Relaxed structures from a DFT study of Ar at the Σ13 (431)[-111] symmetric tilt grain boundary in bcc Mo

They can include metastable forms and reference structures, such as a clean host or a free molecule. Learned potentials proposed many of the starting structures, and made any amorphous part.

A periodic cell (ArMo159), relaxed in r2SCAN with the first 24 atoms held:
160
Lattice="10.9146 0 0 -4.5478 9.2756 0 0 0 25.2111" pbc="T T T"
Mo 1.447 1.663 0.618
Mo 4.175 1.663 0.618
Mo 6.904 1.663 0.618
Mo 9.633 1.663 0.618
Mo -2.049 4.208 0.898
Mo 0.68 4.208 0.898
Mo 3.409 4.208 0.898
Mo 6.138 4.208 0.898
Mo -2.865 6.838 1.715
Mo -0.137 6.838 1.715
Mo 2.592 6.838 1.715
Mo 5.321 6.838 1.715
Mo -0.591 2.2 23.496
Mo 2.138 2.2 23.496
Mo 4.866 2.2 23.496
Mo 7.595 2.2 23.496
Mo -4.323 8.845 24.313
Mo -1.594 8.845 24.313
Mo 1.135 8.845 24.313
Mo 3.864 8.845 24.313
Mo -0.827 6.301 24.593
Mo 1.902 6.301 24.593
Mo 4.63 6.301 24.593
Mo 7.359 6.301 24.593
Mo -3.895 9.239 2.321
Mo -1.168 9.239 2.325
Mo 1.562 9.24 2.324
Mo 4.29 9.24 2.324
Mo -0.271 2.511 2.938
Mo 2.458 2.512 2.938
Mo 5.186 2.513 2.938
Mo 7.915 2.511 2.94
Mo -1.129 4.97 3.45
Mo 7.059 4.968 3.448
Mo 1.602 4.969 3.45
Mo 4.328 4.968 3.45
Mo 6.126 7.466 4.149
Mo -2.065 7.473 4.159
Mo 0.671 7.468 4.152
Mo 3.396 7.472 4.153
Mo 1.573 0.697 4.77
Mo 4.302 0.698 4.763
Mo 7.027 0.698 4.765
Mo 9.762 0.694 4.768
Mo 0.648 3.2 5.365
Mo 3.375 3.197 5.37
Mo 6.102 3.2 5.371
Mo 8.833 3.2 5.367
Mo -0.232 5.683 5.958
Mo 2.496 5.68 5.965
Mo 5.226 5.688 5.953
Mo 7.954 5.683 5.963
Mo -3.893 8.197 6.644
Mo -1.158 8.19 6.618
Mo 1.558 8.194 6.624
Mo 4.288 8.192 6.621
Mo -0.239 1.407 7.21
Mo 2.498 1.404 7.214
Mo 5.226 1.401 7.218
Mo 7.955 1.405 7.215
Mo -1.153 3.909 7.823
Mo 1.563 3.913 7.821
Mo 4.293 3.895 7.833
Mo 7.023 3.9 7.816
Mo -2.068 6.401 8.435
Mo 0.664 6.41 8.441
Mo 3.384 6.4 8.43
Mo 6.103 6.388 8.428
Mo -3.009 8.887 9.09
Mo -0.279 8.914 9.123
Mo 2.466 8.906 9.116
Mo 5.169 8.896 9.138
Mo 0.682 2.081 9.616
Mo 3.417 2.128 9.634
Mo 8.866 2.105 9.636
Mo 6.147 2.088 9.658
Mo -0.228 4.645 10.299
Mo 2.487 4.641 10.292
Mo 5.24 4.645 10.271
Mo 7.968 4.617 10.261
Mo -1.26 6.998 10.869
Mo 4.165 7.028 10.884
Mo 6.909 6.997 10.87
Mo 1.466 7.073 10.879
Mo 10.531 0.282 11.583
Mo 5.263 0.422 11.64
Mo 7.904 0.393 11.675
Mo -0.988 2.905 11.991
Mo 1.751 2.997 12.021
Mo 4.504 2.995 11.993
Mo 7.207 2.967 11.998
Ar 2.3 0.495 12.116
Mo -3.291 7.558 13.232
Mo -0.513 7.574 13.219
Mo 2.186 7.612 13.224
Mo 4.903 7.607 13.218
Mo 0.205 5.091 13.492
Mo 2.934 5.067 13.49
Mo 5.671 5.072 13.516
Mo 8.404 5.074 13.492
Mo 6.512 2.45 14.337
Mo 9.235 2.466 14.342
Mo 1.058 2.518 14.415
Mo 3.799 2.493 14.371
Mo 7.538 0.04 14.938
Mo 10.27 0.057 14.926
Mo 2.079 0.036 15.036
Mo 4.808 0.044 14.951
Mo 6.629 6.762 15.536
Mo -1.55 6.765 15.562
Mo 1.175 6.771 15.558
Mo 3.904 6.778 15.559
Mo -0.711 4.324 16.083
Mo 2.023 4.329 16.087
Mo 4.754 4.314 16.069
Mo 7.486 4.31 16.073
Mo 0.224 1.814 16.794
Mo 2.971 1.815 16.799
Mo 5.696 1.801 16.783
Mo 8.42 1.803 16.777
Mo -3.399 8.584 17.377
Mo -0.659 8.576 17.402
Mo 2.058 8.579 17.39
Mo 4.79 8.578 17.378
Mo -2.485 6.079 17.988
Mo 0.247 6.077 17.995
Mo 2.978 6.079 17.992
Mo 5.709 6.077 17.993
Mo -1.605 3.587 18.586
Mo 1.125 3.59 18.592
Mo 3.857 3.588 18.585
Mo 6.585 3.586 18.581
Mo 2.062 1.072 19.256
Mo 4.793 1.072 19.257
Mo 7.521 1.071 19.251
Mo 10.247 1.07 19.253
Mo -1.612 7.859 19.841
Mo 1.123 7.86 19.845
Mo 3.85 7.86 19.841
Mo 6.576 7.858 19.845
Mo -0.689 5.357 20.445
Mo 2.043 5.356 20.446
Mo 4.771 5.355 20.444
Mo 7.5 5.354 20.446
Mo 0.226 2.85 21.06
Mo 8.414 2.85 21.058
Mo 2.957 2.852 21.061
Mo 5.686 2.851 21.058
Mo 1.158 0.344 21.762
Mo 3.887 0.343 21.761
Mo 6.616 0.343 21.761
Mo 9.342 0.344 21.761
Mo -2.534 7.16 22.273
Mo 0.193 7.161 22.273
Mo 2.923 7.16 22.272
Mo 5.652 7.161 22.27
Mo -1.616 4.609 22.889
Mo 1.113 4.608 22.886
Mo 3.843 4.609 22.888
Mo 6.571 4.608 22.886

A periodic cell (ArMo159), relaxed in r2SCAN with the first 24 atoms held:
160
Lattice="10.9146 0 0 -4.5478 9.2756 0 0 0 25.2111" pbc="T T T"
Mo 1.447 1.663 0.618
Mo 4.175 1.663 0.618
Mo 6.904 1.663 0.618
Mo 9.633 1.663 0.618
Mo -2.049 4.208 0.898
Mo 0.68 4.208 0.898
Mo 3.409 4.208 0.898
Mo 6.138 4.208 0.898
Mo -2.865 6.838 1.715
Mo -0.137 6.838 1.715
Mo 2.592 6.838 1.715
Mo 5.321 6.838 1.715
Mo -0.591 2.2 23.496
Mo 2.138 2.2 23.496
Mo 4.866 2.2 23.496
Mo 7.595 2.2 23.496
Mo -4.323 8.845 24.313
Mo -1.594 8.845 24.313
Mo 1.135 8.845 24.313
Mo 3.864 8.845 24.313
Mo -0.827 6.301 24.593
Mo 1.902 6.301 24.593
Mo 4.63 6.301 24.593
Mo 7.359 6.301 24.593
Mo -3.893 9.248 2.323
Mo 1.564 9.249 2.327
Mo 4.29 9.249 2.326
Mo -1.168 9.251 2.326
Mo -0.266 2.527 2.937
Mo 2.459 2.532 2.945
Mo 5.193 2.529 2.94
Mo 7.92 2.532 2.939
Mo -1.116 4.985 3.456
Mo 1.609 4.991 3.459
Mo 4.337 4.989 3.45
Mo 7.065 4.989 3.454
Mo -2.055 7.499 4.154
Mo 0.674 7.498 4.151
Mo 3.405 7.495 4.157
Mo 6.13 7.498 4.155
Mo 1.585 0.734 4.772
Mo 4.31 0.733 4.764
Mo 7.044 0.728 4.77
Mo 9.775 0.737 4.763
Mo 0.668 3.243 5.394
Mo 3.393 3.237 5.37
Mo 6.115 3.239 5.377
Mo 8.85 3.236 5.374
Mo -0.223 5.729 5.958
Mo 2.513 5.721 5.962
Mo 5.244 5.717 5.962
Mo 7.971 5.726 5.957
Mo -3.887 8.241 6.626
Mo 4.303 8.23 6.633
Mo -1.157 8.251 6.629
Mo 1.563 8.255 6.619
Mo -0.22 1.448 7.218
Mo 2.513 1.464 7.221
Mo 5.242 1.469 7.219
Mo 7.976 1.453 7.219
Mo -1.139 3.962 7.834
Mo 1.592 3.961 7.839
Mo 4.308 3.964 7.85
Mo 7.064 3.957 7.821
Mo 6.148 6.448 8.427
Mo -2.059 6.482 8.421
Mo 0.679 6.46 8.401
Mo 3.412 6.496 8.401
Mo -2.991 8.966 9.14
Mo -0.277 9.015 9.126
Mo 2.466 9.001 9.115
Mo 5.212 8.971 9.144
Mo 0.715 2.139 9.637
Mo 3.442 2.125 9.676
Mo 8.902 2.134 9.663
Mo 6.178 2.158 9.658
Mo -0.251 4.726 10.234
Mo 5.297 4.689 10.262
Mo 7.993 4.694 10.265
Mo 4.281 7.197 10.807
Mo 1.452 7.303 10.794
Ar 2.49 4.998 10.938
Mo -1.257 7.121 10.86
Mo 6.965 7.114 10.874
Mo 5.249 0.433 11.726
Mo -0.21 0.459 11.769
Mo 2.501 0.451 11.762
Mo 7.99 0.456 11.752
Mo 1.749 2.918 11.997
Mo 4.538 2.935 12.014
Mo -0.98 3.004 11.977
Mo 7.221 2.979 12
Mo -3.293 7.549 13.228
Mo -0.554 7.519 13.217
Mo 2.176 7.512 13.223
Mo 4.889 7.516 13.213
Mo 8.378 5.009 13.546
Mo 0.175 4.972 13.61
Mo 5.663 4.996 13.565
Mo 2.956 4.953 13.73
Mo 1.029 2.352 14.283
Mo 3.771 2.371 14.345
Mo 6.499 2.38 14.326
Mo 9.221 2.371 14.306
Mo -2.505 9.246 14.93
Mo 0.228 9.243 14.919
Mo 2.946 9.238 14.909
Mo 5.672 9.244 14.921
Mo -1.586 6.717 15.568
Mo 1.137 6.715 15.576
Mo 3.876 6.712 15.573
Mo 6.602 6.71 15.564
Mo -0.713 4.237 16.072
Mo 2.012 4.239 16.102
Mo 4.761 4.235 16.109
Mo 7.474 4.245 16.078
Mo 0.204 1.741 16.775
Mo 2.932 1.741 16.766
Mo 5.671 1.739 16.769
Mo 8.396 1.744 16.767
Mo -3.43 8.525 17.385
Mo -0.697 8.526 17.386
Mo 2.031 8.524 17.386
Mo 4.755 8.527 17.384
Mo -2.497 6.022 17.99
Mo 0.226 6.022 17.996
Mo 2.956 6.024 18
Mo 5.688 6.024 17.997
Mo -1.621 3.535 18.585
Mo 1.109 3.535 18.588
Mo 3.842 3.535 18.588
Mo 6.574 3.535 18.588
Mo 4.774 1.031 19.248
Mo 7.502 1.03 19.248
Mo 10.231 1.03 19.245
Mo 2.047 1.029 19.252
Mo -1.623 7.825 19.841
Mo 1.106 7.825 19.842
Mo 3.837 7.827 19.842
Mo 6.564 7.824 19.84
Mo -0.698 5.324 20.445
Mo 2.03 5.323 20.446
Mo 4.76 5.322 20.444
Mo 7.489 5.323 20.445
Mo 0.22 2.822 21.054
Mo 2.949 2.823 21.058
Mo 5.679 2.823 21.057
Mo 8.408 2.823 21.054
Mo 1.147 0.324 21.759
Mo 3.877 0.323 21.763
Mo 6.605 0.324 21.762
Mo 9.334 0.323 21.763
Mo -2.542 7.144 22.272
Mo 0.186 7.142 22.27
Mo 2.915 7.142 22.271
Mo 5.645 7.142 22.272
Mo -1.617 4.598 22.888
Mo 1.111 4.598 22.887
Mo 3.84 4.599 22.887
Mo 6.569 4.599 22.886

A periodic cell (ArMo159), relaxed in r2SCAN with the first 24 atoms held:
160
Lattice="10.9146 0 0 -4.5478 9.2756 0 0 0 25.2111" pbc="T T T"
Mo 1.447 1.663 0.618
Mo 4.175 1.663 0.618
Mo 6.904 1.663 0.618
Mo 9.633 1.663 0.618
Mo -2.049 4.208 0.898
Mo 0.68 4.208 0.898
Mo 3.409 4.208 0.898
Mo 6.138 4.208 0.898
Mo -2.865 6.838 1.715
Mo -0.137 6.838 1.715
Mo 2.592 6.838 1.715
Mo 5.321 6.838 1.715
Mo -0.591 2.2 23.496
Mo 2.138 2.2 23.496
Mo 4.866 2.2 23.496
Mo 7.595 2.2 23.496
Mo -4.323 8.845 24.313
Mo -1.594 8.845 24.313
Mo 1.135 8.845 24.313
Mo 3.864 8.845 24.313
Mo -0.827 6.301 24.593
Mo 1.902 6.301 24.593
Mo 4.63 6.301 24.593
Mo 7.359 6.301 24.593
Mo -3.887 9.245 2.331
Mo -1.158 9.244 2.327
Mo 1.569 9.245 2.328
Mo 4.299 9.247 2.328
Mo -0.255 2.518 2.94
Mo 2.471 2.519 2.938
Mo 5.203 2.518 2.939
Mo 7.929 2.519 2.938
Mo -1.113 4.976 3.449
Mo 1.612 4.981 3.457
Mo 4.348 4.977 3.45
Mo 7.073 4.98 3.45
Mo 3.417 7.485 4.15
Mo -2.037 7.481 4.161
Mo 0.685 7.485 4.16
Mo 6.146 7.483 4.152
Mo 1.597 0.714 4.772
Mo 4.324 0.714 4.774
Mo 7.052 0.712 4.779
Mo 9.779 0.719 4.778
Mo 0.678 3.215 5.376
Mo 3.41 3.21 5.367
Mo 6.143 3.21 5.371
Mo 8.867 3.226 5.367
Mo 2.54 5.699 5.944
Mo -0.196 5.712 5.979
Mo 5.261 5.702 5.957
Mo 7.99 5.706 5.96
Mo -3.86 8.224 6.632
Mo -1.143 8.228 6.635
Mo 1.598 8.225 6.628
Mo 4.335 8.223 6.616
Mo -0.195 1.434 7.231
Mo 2.54 1.426 7.239
Mo 5.257 1.427 7.239
Mo 7.985 1.415 7.254
Mo -1.12 3.926 7.827
Mo 1.632 3.925 7.814
Mo 4.366 3.918 7.801
Mo 7.078 3.925 7.82
Mo 0.693 6.437 8.372
Mo 6.182 6.442 8.412
Mo -2.03 6.456 8.443
Mo 3.453 6.466 8.383
Mo -0.219 8.938 9.174
Mo -2.969 8.96 9.161
Mo 2.514 8.97 9.157
Mo 5.24 8.955 9.157
Mo 0.735 2.131 9.677
Mo 3.465 2.123 9.679
Mo 6.199 2.119 9.683
Mo 8.939 2.144 9.683
Mo 2.619 4.637 10.158
Mo -0.221 4.667 10.224
Mo 5.299 4.677 10.237
Mo 7.997 4.685 10.254
Mo 4.288 7.103 10.803
Mo -1.302 7.091 10.891
Mo 6.943 7.101 10.885
Ar 1.531 6.717 11.086
Mo -0.177 0.495 11.773
Mo 2.541 0.483 11.771
Mo 8 0.496 11.776
Mo 5.271 0.541 11.858
Mo -0.982 3.026 12.002
Mo 4.478 3.013 12.002
Mo 7.203 3.026 11.994
Mo 1.744 3.059 12
Mo -3.354 7.577 13.237
Mo 4.84 7.56 13.196
Mo 2.089 7.539 13.283
Mo -0.67 7.574 13.273
Mo 8.341 5.032 13.548
Mo 0.134 4.999 13.647
Mo 2.906 4.974 13.647
Mo 5.624 5.033 13.559
Mo 1.006 2.395 14.314
Mo 3.737 2.407 14.325
Mo 6.464 2.414 14.314
Mo 9.187 2.396 14.315
Mo 2 0.011 14.936
Mo 4.73 0.012 14.938
Mo 2.902 9.267 14.907
Mo 5.629 9.273 14.914
Mo -1.62 6.745 15.577
Mo 1.116 6.745 15.568
Mo 3.844 6.737 15.56
Mo 6.564 6.739 15.563
Mo -0.744 4.267 16.079
Mo 1.991 4.263 16.102
Mo 4.728 4.266 16.094
Mo 7.443 4.272 16.077
Mo 0.178 1.764 16.771
Mo 2.909 1.768 16.775
Mo 5.646 1.768 16.766
Mo 8.368 1.772 16.771
Mo -0.723 8.548 17.393
Mo 2.006 8.547 17.387
Mo -3.458 8.55 17.385
Mo 4.729 8.552 17.379
Mo -2.525 6.041 17.995
Mo 0.202 6.042 18.002
Mo 2.934 6.044 17.995
Mo 5.662 6.045 17.993
Mo -1.642 3.553 18.584
Mo 1.088 3.555 18.588
Mo 3.822 3.554 18.589
Mo 6.548 3.556 18.588
Mo 7.484 1.048 19.25
Mo 10.212 1.047 19.249
Mo 2.026 1.048 19.251
Mo 4.757 1.048 19.251
Mo -1.64 7.841 19.842
Mo 1.091 7.841 19.844
Mo 3.819 7.84 19.842
Mo 6.546 7.84 19.84
Mo -0.713 5.339 20.444
Mo 2.017 5.337 20.446
Mo 4.744 5.337 20.444
Mo 7.472 5.338 20.444
Mo 0.208 2.835 21.056
Mo 2.937 2.835 21.057
Mo 5.666 2.835 21.057
Mo 8.395 2.835 21.054
Mo 1.138 0.332 21.761
Mo 3.868 0.332 21.761
Mo 6.596 0.332 21.76
Mo 9.325 0.332 21.761
Mo 0.178 7.15 22.271
Mo -2.551 7.151 22.271
Mo 2.907 7.15 22.271
Mo 5.636 7.151 22.272
Mo -1.627 4.603 22.887
Mo 1.103 4.603 22.886
Mo 3.832 4.603 22.887
Mo 6.56 4.603 22.884

A periodic cell (ArMo159), relaxed in r2SCAN with the first 24 atoms held:
160
Lattice="10.9146 0 0 -4.5478 9.2756 0 0 0 25.2111" pbc="T T T"
Mo 1.447 1.663 0.618
Mo 4.175 1.663 0.618
Mo 6.904 1.663 0.618
Mo 9.633 1.663 0.618
Mo -2.049 4.208 0.898
Mo 0.68 4.208 0.898
Mo 3.409 4.208 0.898
Mo 6.138 4.208 0.898
Mo -2.865 6.838 1.715
Mo -0.137 6.838 1.715
Mo 2.592 6.838 1.715
Mo 5.321 6.838 1.715
Mo -0.591 2.2 23.496
Mo 2.138 2.2 23.496
Mo 4.866 2.2 23.496
Mo 7.595 2.2 23.496
Mo -4.323 8.845 24.313
Mo -1.594 8.845 24.313
Mo 1.135 8.845 24.313
Mo 3.864 8.845 24.313
Mo -0.827 6.301 24.593
Mo 1.902 6.301 24.593
Mo 4.63 6.301 24.593
Mo 7.359 6.301 24.593
Mo -3.899 9.232 2.322
Mo -1.171 9.232 2.324
Mo 1.558 9.231 2.325
Mo 4.287 9.232 2.328
Mo -0.282 2.496 2.939
Mo 2.448 2.496 2.94
Mo 5.176 2.498 2.939
Mo 7.905 2.498 2.938
Mo -1.139 4.949 3.448
Mo 1.588 4.95 3.45
Mo 4.315 4.952 3.45
Mo 7.044 4.95 3.452
Mo -2.069 7.445 4.15
Mo 0.661 7.444 4.154
Mo 3.386 7.442 4.156
Mo 6.117 7.444 4.154
Mo 1.552 0.67 4.765
Mo 4.288 0.667 4.767
Mo 7.011 0.671 4.764
Mo 9.738 0.666 4.76
Mo 0.633 3.169 5.374
Mo 3.358 3.167 5.369
Mo 6.085 3.168 5.369
Mo 8.817 3.164 5.371
Mo -0.254 5.645 5.964
Mo 2.472 5.641 5.974
Mo 5.193 5.644 5.971
Mo 7.932 5.643 5.962
Mo -3.919 8.142 6.614
Mo -1.183 8.14 6.613
Mo 1.55 8.136 6.624
Mo 4.268 8.151 6.617
Mo -0.254 1.36 7.222
Mo 2.478 1.355 7.204
Mo 5.202 1.357 7.217
Mo 7.925 1.355 7.214
Mo -1.192 3.856 7.818
Mo 1.542 3.857 7.839
Mo 4.271 3.86 7.826
Mo 6.99 3.861 7.826
Mo -2.092 6.335 8.442
Mo 6.078 6.341 8.446
Mo 0.634 6.341 8.457
Mo 3.344 6.32 8.48
Mo -3.018 8.814 9.076
Mo -0.265 8.825 9.088
Mo 2.435 8.839 9.124
Mo 5.146 8.824 9.11
Mo 0.632 2.021 9.603
Mo 6.111 2.045 9.642
Mo 8.818 2.05 9.63
Mo 3.385 2.051 9.615
Mo 2.446 4.536 10.345
Mo -0.265 4.564 10.295
Mo 5.171 4.562 10.323
Mo 7.917 4.581 10.285
Mo -1.265 6.97 10.897
Mo 1.468 6.962 10.923
Mo 4.189 6.968 10.921
Mo 6.905 6.953 10.903
Mo 2.45 0.134 11.42
Mo 10.525 0.23 11.521
Mo 5.181 0.34 11.602
Mo 7.862 0.328 11.621
Mo -1.074 2.876 11.954
Mo 4.461 2.903 12.034
Mo 7.154 2.886 12.002
Ar 1.726 2.318 12.26
Mo -3.257 7.692 13.218
Mo -0.512 7.683 13.21
Mo 2.212 7.689 13.224
Mo 4.938 7.678 13.223
Mo -2.47 5.136 13.439
Mo 5.743 5.133 13.449
Mo 0.281 5.175 13.4
Mo 3.021 5.186 13.394
Mo 9.254 2.548 14.341
Mo 6.547 2.521 14.373
Mo 3.868 2.601 14.45
Mo 1.095 2.694 14.502
Mo 4.836 0.111 14.946
Mo 7.576 0.109 14.949
Mo 10.312 0.136 14.916
Mo 2.118 0.129 14.955
Mo -1.532 6.824 15.522
Mo 1.195 6.826 15.537
Mo 3.936 6.827 15.536
Mo 6.663 6.829 15.53
Mo -0.696 4.393 16.079
Mo 2.051 4.402 16.107
Mo 4.79 4.381 16.085
Mo 7.513 4.378 16.068
Mo 0.256 1.87 16.795
Mo 2.988 1.865 16.814
Mo 5.721 1.859 16.797
Mo 8.452 1.863 16.78
Mo -3.369 8.632 17.362
Mo -0.643 8.629 17.379
Mo 2.085 8.629 17.379
Mo 4.819 8.635 17.372
Mo -2.462 6.128 17.983
Mo 0.263 6.131 17.983
Mo 3.001 6.133 17.988
Mo 5.729 6.13 17.984
Mo -1.583 3.631 18.584
Mo 1.143 3.64 18.597
Mo 3.877 3.633 18.595
Mo 6.606 3.63 18.582
Mo 2.077 1.107 19.25
Mo 4.811 1.106 19.256
Mo 7.538 1.107 19.251
Mo 10.265 1.105 19.254
Mo -1.595 7.892 19.835
Mo 1.136 7.894 19.839
Mo 3.864 7.892 19.834
Mo 6.594 7.891 19.834
Mo -0.676 5.387 20.443
Mo 2.054 5.389 20.446
Mo 4.787 5.388 20.444
Mo 7.513 5.386 20.441
Mo 0.236 2.874 21.062
Mo 2.966 2.875 21.062
Mo 5.696 2.875 21.062
Mo 8.422 2.875 21.058
Mo 1.169 0.362 21.758
Mo 3.895 0.362 21.757
Mo 6.625 0.361 21.756
Mo 9.355 0.364 21.753
Mo -2.528 7.178 22.272
Mo 0.2 7.178 22.271
Mo 2.93 7.178 22.272
Mo 5.658 7.177 22.27
Mo -1.614 4.618 22.885
Mo 1.115 4.618 22.884
Mo 3.844 4.617 22.886
Mo 6.574 4.618 22.885

A periodic cell (ArMo160), relaxed in r2SCAN with the first 24 atoms held:
161
Lattice="10.9146 0 0 -4.5478 9.2756 0 0 0 25.2111" pbc="T T T"
Mo 1.447 1.663 0.618
Mo 4.175 1.663 0.618
Mo 6.904 1.663 0.618
Mo 9.633 1.663 0.618
Mo -2.049 4.208 0.898
Mo 0.68 4.208 0.898
Mo 3.409 4.208 0.898
Mo 6.138 4.208 0.898
Mo -2.865 6.838 1.715
Mo -0.137 6.838 1.715
Mo 2.592 6.838 1.715
Mo 5.321 6.838 1.715
Mo -0.591 2.2 23.496
Mo 2.138 2.2 23.496
Mo 4.866 2.2 23.496
Mo 7.595 2.2 23.496
Mo -4.323 8.845 24.313
Mo -1.594 8.845 24.313
Mo 1.135 8.845 24.313
Mo 3.864 8.845 24.313
Mo -0.827 6.301 24.593
Mo 1.902 6.301 24.593
Mo 4.63 6.301 24.593
Mo 7.359 6.301 24.593
Mo -3.893 9.236 2.314
Mo -1.163 9.235 2.313
Mo 1.566 9.236 2.314
Mo 4.293 9.236 2.313
Mo -0.271 2.507 2.929
Mo 2.459 2.507 2.928
Mo 5.189 2.506 2.928
Mo 7.917 2.509 2.928
Mo -1.128 4.963 3.44
Mo 1.599 4.963 3.44
Mo 4.329 4.964 3.439
Mo 7.056 4.963 3.44
Mo -2.056 7.46 4.135
Mo 0.672 7.462 4.141
Mo 3.405 7.462 4.142
Mo 6.131 7.464 4.144
Mo 1.575 0.691 4.746
Mo 4.303 0.69 4.747
Mo 7.033 0.69 4.746
Mo 9.759 0.692 4.748
Mo 0.649 3.192 5.348
Mo 3.38 3.191 5.347
Mo 6.109 3.192 5.35
Mo 8.834 3.192 5.354
Mo -0.231 5.672 5.945
Mo 2.496 5.67 5.943
Mo 5.226 5.668 5.944
Mo 7.957 5.67 5.944
Mo -3.897 8.174 6.591
Mo -1.161 8.175 6.593
Mo 1.573 8.176 6.587
Mo 4.286 8.176 6.598
Mo -0.236 1.391 7.19
Mo 2.499 1.391 7.185
Mo 5.237 1.391 7.186
Mo 7.956 1.392 7.196
Mo -1.157 3.892 7.805
Mo 1.569 3.89 7.792
Mo 4.303 3.897 7.798
Mo 7.026 3.893 7.803
Mo -2.065 6.379 8.414
Mo 0.671 6.383 8.419
Mo 3.394 6.398 8.407
Mo 6.115 6.378 8.412
Mo -2.992 8.871 9.049
Mo -0.22 8.864 9.031
Mo 2.46 8.888 9.109
Mo 5.172 8.878 9.09
Mo 0.677 2.09 9.621
Mo 3.43 2.096 9.59
Mo 6.145 2.077 9.629
Mo 8.858 2.099 9.615
Mo -0.227 4.614 10.268
Mo 2.504 4.628 10.251
Mo 5.229 4.609 10.271
Mo 7.959 4.611 10.268
Mo -1.238 7.002 10.863
Mo 1.471 7.038 10.877
Mo 4.184 6.991 10.885
Mo 6.925 6.99 10.854
Mo 2.62 0.29 11.293
Mo 10.485 0.245 11.461
Mo 5.198 0.366 11.633
Mo 7.901 0.369 11.634
Mo 1.76 3.065 11.943
Mo -1.031 2.924 11.995
Mo 4.444 2.906 11.996
Mo 7.168 2.926 11.987
Ar 1.326 0.783 13.149
Mo -3.282 7.493 13.223
Mo -0.547 7.65 13.221
Mo 2.181 7.633 13.218
Mo 4.899 7.619 13.232
Mo 0.199 5.123 13.528
Mo 2.946 5.095 13.476
Mo 5.659 5.073 13.486
Mo 8.4 5.09 13.489
Mo 6.5 2.466 14.346
Mo 3.79 2.52 14.405
Mo 9.19 2.47 14.358
Mo 1.013 2.713 14.488
Mo 4.811 0.063 14.967
Mo 7.515 0.05 14.955
Mo 10.21 0.055 15.038
Mo -2.413 9.257 15.197
Mo -1.566 6.77 15.583
Mo 1.156 6.795 15.568
Mo 3.893 6.776 15.555
Mo 6.614 6.761 15.577
Mo 4.743 4.322 16.077
Mo 7.467 4.321 16.089
Mo -0.74 4.351 16.119
Mo 2.024 4.368 16.132
Mo 0.209 1.831 16.839
Mo 2.96 1.838 16.838
Mo 5.685 1.814 16.808
Mo 8.401 1.83 16.806
Mo -3.407 8.577 17.446
Mo -0.655 8.579 17.448
Mo 2.053 8.591 17.405
Mo 4.778 8.594 17.394
Mo -2.495 6.086 18.021
Mo 0.238 6.091 18.015
Mo 2.974 6.097 18.01
Mo 5.694 6.087 18.007
Mo -1.616 3.6 18.607
Mo 1.116 3.606 18.616
Mo 3.854 3.604 18.61
Mo 6.573 3.599 18.598
Mo 2.057 1.083 19.281
Mo 4.789 1.082 19.276
Mo 7.512 1.079 19.267
Mo 10.236 1.08 19.276
Mo -1.611 7.865 19.869
Mo 1.121 7.868 19.867
Mo 3.841 7.866 19.858
Mo 6.564 7.864 19.869
Mo -0.693 5.364 20.463
Mo 2.036 5.364 20.461
Mo 4.765 5.359 20.459
Mo 7.491 5.362 20.463
Mo 0.221 2.857 21.076
Mo 2.953 2.858 21.076
Mo 5.683 2.857 21.072
Mo 8.407 2.857 21.07
Mo 1.153 0.347 21.774
Mo 3.883 0.347 21.772
Mo 6.611 0.347 21.771
Mo 9.336 0.349 21.772
Mo -2.539 7.163 22.287
Mo 0.192 7.163 22.284
Mo 2.921 7.163 22.281
Mo 5.647 7.164 22.282
Mo -1.619 4.609 22.896
Mo 1.11 4.609 22.896
Mo 3.839 4.61 22.893
Mo 6.567 4.609 22.895
